Computed values

[r2SCAN] SmCoGa2 (space group Cmmm): Ga 4p orbital occupancy per atom = 2.3, centre of gravity of the occupied Ga 4p states with respect to the Fermi energy = -2.63 eV